DFT results

Q: What does ωB97M-V/SMD//B3LYP-D4 give for the first transition state in the aqueous oxidation of the Si-Si bond of Si(SiH3)2(OH)-SiH3 (a cluster model of silicon) by H2O2 with NH3 (3 further explicit waters, etchant at 1 mol/L, its parts already together, multistep oxidation; at this point: Si-O forms and H transfer)?
A: The Si-Si Wiberg bond order (bond to the leaving group) is 0.92, the charge of the central Si in Knizia's intrinsic atomic orbital scheme is 0.62 e, the charge of the departing Si atom in the intrinsic atomic orbital basis is 0.33 e and the Wiberg index of the developing Si···O bond is 0.23.

Task: estimate the ωB97M-V/SMD//B3LYP-D4 result for the transition state in the aqueous oxidation of the Si-Si bond of Si(SiH3)2(OH)-SiH3 (a cluster model of silicon) by Br2 (3 further explicit waters, etchant at 1 mol/L, one-step oxidation; at this point: 2 Si-Br bonds form, Si-Si breaks and Br-Br breaks).
Answer: Si-Si Wiberg bond order (bond to the leaving group) 0.73, charge of the central Si in Knizia's intrinsic atomic orbital scheme 0.53 e, charge of the departing Si atom in the intrinsic atomic orbital basis 0.37 e and Wiberg index of the developing Si···Br bond 0.18

Q: What does ωB97M-V/SMD//B3LYP-D4 give for the first transition state in the aqueous oxidation of the Si-Si bond of SiH2(OH)-SiH2PH2 (a cluster model of phosphorus-doped silicon) by HO2⁻ (3 further explicit waters, etchant at 1 mol/L, multistep oxidation; at this point: Si-O forms)?
A: The Si-Si Wiberg bond order (bond to the leaving group) is 0.93, the charge of the central Si in Knizia's intrinsic atomic orbital scheme is 0.88 e, the charge of the departing Si atom in the intrinsic atomic orbital basis is 0.32 e and the Wiberg index of the developing Si···O bond is 0.18.

Q: What does ωB97M-V/SMD//B3LYP-D4 give for the first intermediate in the aqueous cleavage of the Si-Si bond of Si(OH)3-SiH3 (a cluster model of silicon) by NH2O⁻ (3 further explicit waters, etchant at 1 mol/L, associative path; at this point: adduct)?
A: The Si-Si Wiberg bond order (bond to the leaving group) is 0.84, the charge of the central Si in Knizia's intrinsic atomic orbital scheme is 1.53 e and the charge of the departing Si atom in the intrinsic atomic orbital basis is 0.21 e.

Task: estimate the ωB97M-V/SMD//B3LYP-D4 result for the second intermediate in the aqueous cleavage of the Si-Si bond of SiF3-SiH3 (a cluster model of silicon) by F⁻ (3 further explicit waters, etchant at 1 mol/L, associative path; at this point: adduct).
Answer: Si-Si Wiberg bond order (bond to the leaving group) 0.83, charge of the central Si in Knizia's intrinsic atomic orbital scheme 1.67 e, charge of the departing Si atom in the intrinsic atomic orbital basis 0.21 e and Si-O Wiberg bond order (new bond) 0.37

Q: What does ωB97M-V/SMD//B3LYP-D4 give for the first intermediate in the aqueous cleavage of the Si-Si bond of SiH2(OH)-SiH2SiH3 (a cluster model of silicon) by OH⁻ (3 further explicit waters, etchant at 1 mol/L, associative path; at this point: adduct)?
A: The Si-Si Wiberg bond order (bond to the leaving group) is 0.90, the charge of the central Si in Knizia's intrinsic atomic orbital scheme is 0.92 e and the charge of the departing Si atom in the intrinsic atomic orbital basis is 0.09 e.

Q: What does ωB97M-V/SMD//B3LYP-D4 give for the second intermediate in the aqueous cleavage of the Si-Si bond of SiH2(SiH3)-SiH3 (a cluster model of silicon) by F⁻ (3 further explicit waters, etchant at 1 mol/L, associative path; at this point: with the bond broken and a new group on the center)?
A: The Si-Si Wiberg bond order (bond to the leaving group) is 0.07, the charge of the central Si in Knizia's intrinsic atomic orbital scheme is 0.85 e, the charge of the departing Si atom in the intrinsic atomic orbital basis is -0.23 e and the Si-F Wiberg bond order (new bond) is 0.54.

Q: What does ωB97M-V/SMD//B3LYP-D4 give for the second transition state in the aqueous oxidation of the Si-Si bond of SiH-Si under the dimer of a nine-atom cage cut from Si(100) and capped with H (a cluster model of silicon) by HO2⁻ (3 further explicit waters, etchant at 1 mol/L, multistep oxidation; at this point: Si-O forms, Si-Si breaks and O-O breaks)?
A: The Si-Si Wiberg bond order (bond to the leaving group) is 0.68, the charge of the central Si in Knizia's intrinsic atomic orbital scheme is 0.01 e, the charge of the departing Si atom in the intrinsic atomic orbital basis is 0.61 e and the Wiberg index of the developing Si···O bond is 0.18.